DFT results

formula  symmetry  functional  formation energy [eV/atom]
Sn3CSi12  P3m1  PET-OMat-S (machine-learned potential)  0.2